Computed values

monoclinic Sr$_2$HfPtO$_6$ (C2/m), at 5 GPa by HSE06 hybrid DFT => first-shell Sr bond distance (max.) 3.153 Å, volumetric change -2.512 %
Sr4CuAg3Zn2 (Cm), -1% biaxial strain in the (001) plane by r2SCAN meta-GGA => first-shell Sr bond distance (max.) 4.027 Å, ε$_{zz}$ (z normal to the (001) plane) 0.452 %
orthorhombic SrSc$_2$S$_3$O (Cmc2$_1$) by HSE06 hybrid DFT => first-shell Sr bond distance (max.) 3.108 Å
monoclinic SrTiN$_2$O$_8$ (C2/c), -1.2% (100) biaxial strain by r2SCAN meta-GGA => first-shell Sr bond distance (max.) 2.727 Å, ε$_{zz}$ (z normal to the (100) plane) 0.972 %
monoclinic Sr$_2$Mo$_2$CP$_2$ (C2/m), -1% (100) biaxial strain by r2SCAN meta-GGA => first-shell Sr bond distance (max.) 2.812 Å, ε$_{zz}$ (z normal to the (100) plane) 0.864 %
orthorhombic BaSrCuP$_2$ (Cmc2$_1$) by r2SCAN meta-GGA => first-shell Sr bond distance (max.) 3.401 Å
SrPd5Ge2 (Immm), +1.2% biaxial strain in the (001) plane by r2SCAN meta-GGA => first-shell Sr bond distance (max.) 4.028 Å, ε$_{zz}$ (z normal to the (001) plane) -1.264 %
monoclinic Sr$_2$RuCuZn$_6$ (C2/m), +1% (001) biaxial strain by r2SCAN meta-GGA => first-shell Sr bond distance (max.) 4.290 Å, ε$_{zz}$ (z normal to the (001) plane) -1.198 %
orthorhombic SrPd$_5$Ga$_2$ (Immm), -2.4% (100) biaxial strain by r2SCAN meta-GGA => first-shell Sr bond distance (max.) 4.098 Å, ε$_{zz}$ (z normal to the (100) plane) 2.797 %
orthorhombic SrS$_3$ (Aea2) by HSE06 hybrid DFT => first-shell Sr bond distance (max.) 3.501 Å
Sr2Au3Ag4 (Fmmm), +1.5% uniaxial strain along [001] by r2SCAN meta-GGA => first-shell Sr bond distance (max.) 3.843 Å, mean lateral strain ε$_{lat}$ -0.426 %
triclinic SrAg$_2$SnS$_3$Se (P1), uniaxial strain ∥ [010]: -1.5% by HSE06 hybrid DFT => first-shell Sr bond distance (max.) 3.453 Å, mean lateral strain ε$_{lat}$ 0.525 %
monoclinic SrCaIrGaO$_6$ (Cm), uniaxial strain ∥ [001]: +1% by r2SCAN meta-GGA => first-shell Sr bond distance (max.) 2.572 Å, mean lateral strain ε$_{lat}$ -0.341 %
orthorhombic BaSrRu$_2$O$_6$ (Imm2), uniaxial strain ∥ [001]: +1.5% by r2SCAN meta-GGA => first-shell Sr bond distance (max.) 3.166 Å, mean lateral strain ε$_{lat}$ -0.456 %
monoclinic SrPbCu$_4$O$_6$ (C2/m), uniaxial strain ∥ [100]: -1.5% by r2SCAN meta-GGA => first-shell Sr bond distance (max.) 2.647 Å, mean lateral strain ε$_{lat}$ 0.505 %
orthorhombic Ba$_2$SrY$_3$Ag$_3$Sn$_3$ (Imm2), +1% (100) biaxial strain by r2SCAN meta-GGA => first-shell Sr bond distance (max.) 3.330 Å, ε$_{zz}$ (z normal to the (100) plane) -0.948 %